Relaxed structures from a DFT study of the Si vacancy at the C core of the Lomer edge dislocation in SiC (F-43m)

They can include metastable forms and reference structures, such as a clean host or a free molecule. Learned potentials proposed many of the starting structures, and made any amorphous part.

The defect in the dipole's cell (C280Si279, charge +2), relaxed in r2SCAN:
559
Lattice="15.3561 -15.482 -1.5404 15.3562 15.482 1.5401 0 0 12.3218" pbc="T T T"
Si 15.177 -13.818 0
C 13.711 -12.659 0
C 16.879 -12.731 0
Si 18.806 -9.451 0
Si 15.722 -9.401 0
Si 12.72 -9.305 0
Si 9.734 -9.157 0
C 20.418 -8.364 0
C 14.26 -8.259 0
C 17.293 -8.311 0
C 8.193 -8.165 0
C 11.272 -8.176 0
Si 6.647 -5.141 0.001
Si 9.725 -5.14 0
Si 12.734 -5.054 0
Si 15.726 -4.985 0
Si 18.811 -4.96 -0.001
Si 21.958 -4.901 -0.001
Si 25.119 -4.901 -0.001
C 8.185 -4.16 0.001
C 5.174 -4.045 0.001
C 11.197 -4.042 0.001
C 14.167 -3.894 0
C 17.215 -3.859 0
C 20.336 -3.801 -0.002
C 26.743 -3.803 0
C 23.538 -3.707 -0.001
Si 7.029 -1.024 0.001
Si 9.334 -1.023 0
Si 4.155 -0.668 0.002
Si 12.206 -0.667 0.001
Si 1.093 -0.575 0.004
Si 15.264 -0.577 0.001
Si 18.367 -0.52 0
Si 28.693 -0.504 0.01
Si 21.514 -0.408 0.007
Si 25.559 -0.409 0.009
C 15.01 -14.907 1.54
Si 14.013 -11.57 1.536
Si 17.081 -11.638 1.538
C 18.729 -10.569 1.539
C 15.619 -10.499 1.537
C 12.635 -10.372 1.534
Si 8.189 -7.154 1.544
Si 11.273 -7.159 1.545
Si 14.278 -7.187 1.54
Si 17.312 -7.198 1.539
Si 20.424 -7.218 1.54
Si 23.54 -7.225 1.54
C 6.641 -6.158 1.541
C 9.735 -6.155 1.542
C 12.778 -6.099 1.542
C 15.782 -6.079 1.54
C 18.859 -6.083 1.54
C 21.982 -6.049 1.54
Si 8.183 -3.157 1.541
Si 5.243 -3.001 1.541
Si 11.123 -2.999 1.541
Si 14.043 -2.81 1.54
Si 17.094 -2.759 1.54
Si 20.24 -2.691 1.54
Si 26.834 -2.691 1.54
Si 23.533 -2.569 1.54
C 6.765 -2.034 1.541
C 9.6 -2.033 1.541
C 3.914 -1.75 1.541
C 12.45 -1.747 1.54
C 15.474 -1.664 1.54
C 18.568 -1.614 1.54
C 28.503 -1.611 1.54
C 21.769 -1.497 1.54
C 25.298 -1.495 1.54
Si 6.201 1.438 1.54
Si 10.156 1.44 1.54
Si 2.985 1.599 1.54
Si 13.362 1.6 1.54
Si 16.49 1.658 1.54
Si 19.595 1.736 1.54
Si 27.302 1.772 1.54
Si 22.706 2.058 1.54
C 8.182 2.412 1.54
C 4.737 2.655 1.54
C 11.62 2.655 1.54
C 14.818 2.751 1.54
C 17.936 2.808 1.54
C 20.999 2.957 1.54
C 25.889 3.106 1.54
C 24.139 3.225 1.54
Si 6.612 5.933 1.54
Si 9.757 5.934 1.54
Si 12.921 6.029 1.54
Si 16.012 6.074 1.54
Si 19.03 6.152 1.54
Si 22.038 6.279 1.54
C 8.184 7.098 1.54
C 11.308 7.117 1.54
C 14.438 7.166 1.54
C 17.484 7.205 1.54
C 20.49 7.268 1.54
Si 18.998 10.418 1.541
Si 12.915 10.519 1.541
Si 16.002 10.491 1.541
C 14.51 11.62 1.542
C 17.562 11.579 1.541
Si 15.289 -13.82 3.081
C 13.885 -12.657 3.08
C 16.939 -12.728 3.081
Si 18.809 -9.451 3.079
Si 15.726 -9.401 3.077
Si 12.72 -9.306 3.08
Si 9.731 -9.153 3.103
C 20.42 -8.364 3.079
C 14.262 -8.261 3.078
C 17.296 -8.311 3.078
C 8.187 -8.166 3.088
C 11.273 -8.175 3.091
Si 6.645 -5.142 3.081
Si 9.724 -5.139 3.083
Si 12.734 -5.053 3.082
Si 15.727 -4.985 3.08
Si 18.811 -4.96 3.081
Si 21.958 -4.901 3.081
Si 25.119 -4.901 3.081
C 8.184 -4.16 3.081
C 5.172 -4.045 3.08
C 11.197 -4.041 3.081
C 14.167 -3.894 3.08
C 17.215 -3.859 3.08
C 20.336 -3.802 3.082
C 26.743 -3.803 3.08
C 23.538 -3.707 3.081
Si 7.028 -1.024 3.08
Si 9.334 -1.023 3.08
Si 4.154 -0.668 3.08
Si 12.206 -0.666 3.08
Si 1.093 -0.575 3.077
Si 15.264 -0.577 3.079
Si 18.367 -0.52 3.08
Si 28.694 -0.504 3.071
Si 21.514 -0.408 3.073
Si 25.559 -0.41 3.072
C 5.873 0.382 3.081
C 10.487 0.384 3.081
C 2.762 0.517 3.081
C 13.596 0.519 3.08
C 16.697 0.574 3.081
C 19.811 0.653 3.086
C 27.233 0.665 3.082
Si 8.183 3.571 3.08
Si 4.882 3.757 3.08
Si 11.483 3.758 3.08
Si 14.64 3.843 3.079
Si 17.71 3.903 3.077
Si 20.695 4.07 3.067
Si 26.418 4.133 3.081
Si 23.649 4.28 3.068
C 6.582 4.775 3.08
C 9.784 4.776 3.08
C 12.995 4.913 3.08
C 16.11 4.977 3.078
C 19.123 5.075 3.065
C 22.09 5.234 3.055
C 25.084 5.349 3.11
Si 11.302 8.263 3.08
Si 14.419 8.279 3.079
Si 17.459 8.282 3.078
Si 20.472 8.301 3.077
C 9.742 9.433 3.08
C 12.869 9.396 3.08
C 15.952 9.394 3.079
C 18.963 9.364 3.079
Si 14.625 12.724 3.08
Si 17.68 12.667 3.08
C 16.245 13.815 3.081
C 22.824 0.979 3.17
C 24.234 0.863 3.365
C 15.046 -14.908 4.621
Si 14.061 -11.562 4.621
Si 17.106 -11.634 4.62
C 18.743 -10.565 4.62
C 15.647 -10.491 4.62
C 12.669 -10.365 4.621
Si 8.183 -7.155 4.625
Si 11.274 -7.157 4.627
Si 14.279 -7.187 4.62
Si 17.313 -7.198 4.62
Si 20.425 -7.218 4.62
Si 23.54 -7.224 4.62
C 6.636 -6.159 4.622
C 9.732 -6.156 4.623
C 12.779 -6.098 4.623
C 15.783 -6.079 4.619
C 18.86 -6.083 4.62
C 21.983 -6.049 4.621
Si 8.182 -3.156 4.621
Si 5.243 -3.002 4.62
Si 11.123 -2.998 4.62
Si 14.042 -2.809 4.62
Si 17.094 -2.759 4.62
Si 20.244 -2.682 4.622
Si 26.838 -2.687 4.62
Si 23.534 -2.564 4.624
C 6.764 -2.034 4.62
C 9.6 -2.033 4.62
C 3.915 -1.75 4.62
C 12.449 -1.746 4.62
C 15.472 -1.663 4.62
C 18.565 -1.613 4.621
C 28.506 -1.607 4.614
C 21.77 -1.486 4.622
C 25.301 -1.497 4.631
Si 6.217 1.439 4.62
Si 10.147 1.44 4.62
Si 3.025 1.599 4.621
Si 13.34 1.6 4.621
Si 16.433 1.66 4.622
Si 19.453 1.749 4.626
Si 27.628 1.757 4.624
Si 22.258 2.111 4.65
C 8.183 2.409 4.62
C 4.757 2.655 4.621
C 11.608 2.656 4.621
C 14.784 2.754 4.621
C 17.842 2.82 4.621
C 20.716 3.044 4.622
C 26.378 3.059 4.621
C 23.558 3.325 4.621
Si 6.613 5.934 4.62
Si 9.755 5.934 4.62
Si 12.917 6.03 4.62
Si 16.005 6.075 4.617
Si 19.023 6.15 4.61
Si 22.034 6.271 4.609
C 8.184 7.099 4.62
C 11.306 7.118 4.62
C 14.434 7.167 4.619
C 17.479 7.205 4.613
C 20.487 7.263 4.608
Si 18.998 10.416 4.619
Si 12.915 10.519 4.62
Si 16.001 10.491 4.619
C 14.51 11.62 4.619
C 17.562 11.578 4.619
Si 24.844 2.105 4.671
Si 15.302 -13.82 6.161
C 13.9 -12.653 6.161
C 16.95 -12.726 6.161
Si 15.735 -9.396 6.161
Si 18.815 -9.449 6.161
Si 12.733 -9.303 6.161
Si 9.73 -9.181 6.161
C 20.422 -8.362 6.161
C 14.269 -8.257 6.161
C 17.302 -8.308 6.161
C 8.186 -8.179 6.161
C 11.269 -8.189 6.161
Si 6.643 -5.142 6.161
Si 9.723 -5.137 6.161
Si 12.736 -5.05 6.161
Si 15.727 -4.985 6.161
Si 18.812 -4.958 6.161
Si 21.959 -4.899 6.162
Si 25.119 -4.899 6.161
C 8.182 -4.16 6.161
C 5.171 -4.045 6.16
C 11.197 -4.04 6.16
C 14.168 -3.892 6.16
C 17.215 -3.86 6.16
C 20.337 -3.799 6.161
C 26.744 -3.802 6.161
C 23.538 -3.707 6.162
Si 7.031 -1.026 6.161
Si 9.334 -1.025 6.161
Si 4.165 -0.67 6.161
Si 12.2 -0.667 6.161
Si 1.113 -0.582 6.161
Si 15.253 -0.578 6.161
Si 18.354 -0.519 6.162
Si 28.723 -0.519 6.161
Si 21.535 -0.377 6.164
Si 25.538 -0.386 6.168
C 5.882 0.383 6.161
C 10.482 0.384 6.161
C 2.78 0.517 6.161
C 13.585 0.52 6.161
C 16.676 0.576 6.162
C 19.772 0.667 6.163
C 27.304 0.67 6.161
C 24.325 1.031 6.186
C 22.737 1.051 6.174
Si 8.183 3.572 6.161
Si 4.893 3.758 6.161
Si 11.475 3.759 6.161
Si 14.619 3.847 6.161
Si 17.668 3.915 6.161
Si 20.614 4.109 6.163
Si 26.478 4.121 6.165
Si 23.552 4.308 6.165
C 6.587 4.776 6.161
C 9.781 4.776 6.161
C 12.982 4.916 6.161
C 16.082 4.987 6.16
C 19.065 5.107 6.159
C 22.022 5.272 6.158
C 25.075 5.287 6.163
Si 11.3 8.264 6.16
Si 14.416 8.279 6.159
Si 17.455 8.281 6.156
Si 20.469 8.297 6.155
C 9.742 9.433 6.161
C 12.868 9.397 6.16
C 15.949 9.394 6.158
C 18.96 9.362 6.156
Si 14.627 12.724 6.157
Si 17.682 12.665 6.159
C 16.249 13.816 6.158
C 15.046 -14.907 7.701
Si 14.061 -11.562 7.702
Si 17.106 -11.634 7.702
C 18.743 -10.565 7.702
C 15.647 -10.491 7.702
C 12.669 -10.365 7.701
Si 8.183 -7.154 7.697
Si 11.274 -7.156 7.695
Si 14.28 -7.187 7.702
Si 17.314 -7.197 7.702
Si 20.425 -7.217 7.702
Si 23.54 -7.224 7.702
C 6.636 -6.159 7.7
C 9.732 -6.155 7.698
C 12.779 -6.098 7.698
C 15.783 -6.079 7.702
C 18.86 -6.081 7.702
C 21.983 -6.048 7.702
Si 8.183 -3.157 7.701
Si 5.245 -3.003 7.701
Si 11.123 -2.999 7.701
Si 14.041 -2.81 7.701
Si 17.093 -2.76 7.701
Si 20.248 -2.679 7.701
Si 26.836 -2.683 7.701
Si 23.536 -2.558 7.701
C 6.765 -2.035 7.701
C 9.6 -2.034 7.701
C 3.919 -1.751 7.701
C 12.448 -1.747 7.701
C 15.47 -1.664 7.701
C 18.562 -1.614 7.701
C 28.518 -1.615 7.701
C 21.769 -1.487 7.701
C 25.313 -1.497 7.701
Si 6.222 1.439 7.701
Si 10.144 1.44 7.701
Si 3.034 1.599 7.701
Si 13.334 1.601 7.701
Si 16.422 1.662 7.701
Si 19.439 1.757 7.701
Si 27.643 1.759 7.701
Si 22.251 2.1 7.701
Si 24.833 2.106 7.701
C 8.184 2.409 7.701
C 4.763 2.655 7.701
C 11.603 2.656 7.701
C 14.775 2.756 7.701
C 17.826 2.827 7.701
C 20.704 3.049 7.701
C 26.382 3.055 7.701
C 23.545 3.329 7.701
Si 6.614 5.935 7.701
Si 9.754 5.935 7.701
Si 12.911 6.032 7.701
Si 15.994 6.081 7.701
Si 19 6.167 7.701
Si 22.008 6.288 7.701
C 8.184 7.1 7.701
C 11.303 7.12 7.702
C 14.426 7.171 7.702
C 17.463 7.216 7.701
C 20.467 7.277 7.701
Si 18.999 10.412 7.7
Si 12.916 10.521 7.7
Si 16.002 10.489 7.7
C 14.512 11.62 7.699
C 17.564 11.576 7.7
Si 15.289 -13.82 9.241
C 13.885 -12.657 9.242
C 16.939 -12.728 9.241
Si 18.809 -9.451 9.243
Si 15.726 -9.4 9.245
Si 12.72 -9.305 9.242
Si 9.731 -9.153 9.219
C 20.42 -8.364 9.242
C 14.262 -8.26 9.244
C 17.296 -8.311 9.243
C 8.187 -8.166 9.234
C 11.273 -8.175 9.231
Si 6.646 -5.142 9.241
Si 9.724 -5.139 9.24
Si 12.734 -5.053 9.241
Si 15.727 -4.984 9.242
Si 18.812 -4.957 9.242
Si 21.959 -4.898 9.241
Si 25.119 -4.899 9.242
C 8.184 -4.16 9.241
C 5.173 -4.045 9.242
C 11.197 -4.041 9.241
C 14.167 -3.894 9.242
C 17.215 -3.859 9.242
C 20.337 -3.799 9.241
C 26.744 -3.802 9.242
C 23.538 -3.707 9.241
Si 7.032 -1.026 9.242
Si 9.334 -1.025 9.241
Si 4.165 -0.67 9.242
Si 12.2 -0.667 9.242
Si 1.113 -0.581 9.242
Si 15.253 -0.578 9.241
Si 18.354 -0.519 9.24
Si 28.723 -0.518 9.241
Si 21.535 -0.377 9.239
Si 25.538 -0.386 9.234
C 5.883 0.383 9.242
C 10.482 0.384 9.242
C 2.78 0.517 9.242
C 13.585 0.519 9.241
C 16.676 0.576 9.241
C 19.772 0.667 9.239
C 27.304 0.67 9.241
C 24.325 1.031 9.217
C 22.737 1.051 9.228
Si 8.183 3.572 9.242
Si 4.893 3.758 9.242
Si 11.475 3.759 9.242
Si 14.619 3.847 9.242
Si 17.668 3.915 9.242
Si 20.614 4.109 9.239
Si 26.478 4.121 9.237
Si 23.552 4.308 9.237
C 6.587 4.776 9.242
C 9.781 4.776 9.242
C 12.982 4.916 9.242
C 16.082 4.987 9.242
C 19.065 5.107 9.243
C 22.022 5.272 9.245
C 25.075 5.287 9.239
Si 11.3 8.265 9.242
Si 14.416 8.281 9.243
Si 17.455 8.282 9.246
Si 20.468 8.297 9.247
C 9.742 9.434 9.242
C 12.867 9.399 9.242
C 15.949 9.395 9.244
C 18.96 9.363 9.246
Si 14.633 12.72 9.242
Si 17.686 12.663 9.241
C 16.256 13.812 9.241
Si 24.844 2.105 10.732
C 15.01 -14.906 10.782
Si 14.013 -11.57 10.786
Si 17.081 -11.638 10.784
C 18.729 -10.569 10.783
C 15.619 -10.499 10.785
C 12.635 -10.371 10.788
Si 8.189 -7.154 10.779
Si 11.273 -7.159 10.778
Si 14.278 -7.187 10.783
Si 17.312 -7.198 10.782
Si 20.424 -7.218 10.782
Si 23.54 -7.225 10.782
C 6.641 -6.158 10.782
C 9.735 -6.155 10.78
C 12.778 -6.099 10.781
C 15.782 -6.079 10.782
C 18.859 -6.083 10.782
C 21.983 -6.049 10.781
Si 8.183 -3.157 10.782
Si 5.244 -3.002 10.783
Si 11.123 -2.999 10.782
Si 14.042 -2.81 10.782
Si 17.094 -2.759 10.782
Si 20.244 -2.682 10.78
Si 26.838 -2.687 10.782
Si 23.534 -2.563 10.778
C 6.765 -2.034 10.783
C 9.6 -2.034 10.782
C 3.916 -1.75 10.783
C 12.449 -1.747 10.782
C 15.472 -1.663 10.782
C 18.565 -1.613 10.782
C 28.506 -1.606 10.788
C 21.77 -1.486 10.78
C 25.3 -1.497 10.771
Si 6.217 1.439 10.782
Si 10.147 1.44 10.782
Si 3.025 1.599 10.782
Si 13.34 1.6 10.782
Si 16.433 1.66 10.78
Si 19.453 1.749 10.776
Si 27.628 1.757 10.779
Si 22.258 2.111 10.753
C 8.183 2.409 10.782
C 4.757 2.655 10.782
C 11.608 2.655 10.782
C 14.784 2.754 10.781
C 17.842 2.82 10.781
C 20.716 3.044 10.78
C 26.378 3.06 10.782
C 23.557 3.326 10.781
Si 6.613 5.934 10.783
Si 9.755 5.934 10.782
Si 12.917 6.031 10.783
Si 16.005 6.076 10.785
Si 19.023 6.151 10.792
Si 22.034 6.272 10.794
C 8.184 7.099 10.782
C 11.306 7.118 10.782
C 14.434 7.168 10.784
C 17.479 7.205 10.789
C 20.486 7.264 10.794
Si 18.998 10.416 10.784
Si 12.916 10.521 10.784
Si 16.002 10.492 10.785
C 14.511 11.621 10.785
C 17.563 11.579 10.784
C 24.234 0.864 12.038
C 22.823 0.98 12.233
C 5.874 0.382 12.322
C 10.487 0.384 12.322
C 2.762 0.517 12.322
C 13.596 0.519 12.322
C 16.697 0.574 12.321
C 19.811 0.653 12.316
C 27.233 0.666 12.321
Si 8.183 3.571 12.323
Si 4.882 3.757 12.323
Si 11.483 3.758 12.322
Si 14.64 3.844 12.323
Si 17.71 3.903 12.326
Si 20.695 4.07 12.335
Si 26.418 4.133 12.322
Si 23.649 4.281 12.334
C 6.582 4.775 12.323
C 9.784 4.776 12.322
C 12.995 4.913 12.323
C 16.11 4.978 12.325
C 19.122 5.075 12.337
C 22.09 5.234 12.348
C 25.084 5.349 12.292
Si 11.302 8.263 12.322
Si 14.419 8.279 12.323
Si 17.459 8.282 12.325
Si 20.472 8.302 12.326
C 9.742 9.433 12.322
C 12.87 9.396 12.323
C 15.952 9.394 12.324
C 18.963 9.364 12.324
Si 14.627 12.725 12.326
Si 17.682 12.667 12.324
C 16.249 13.817 12.325
